{"formula": "Si–N bond cleavage by F⁻ in the silicon nitride cluster model SiF3-NHSiF3 in aqueous solution", "case": "with 3 extra explicit water molecules and 1 M etchant, via an associative route", "xc": "LC-ωPBE-D3(BJ)/SMD//B3LYP-D4", "remark": "this method missed its lab check; the change with temperature is unreliable; ωB97M-V's Si-N barriers are far below those from measured etch rates", "base-10 logarithm of the per-bond Eyring rate in s⁻¹ at 80 °C and an etchant concentration of 1 mol L⁻¹": 4.6}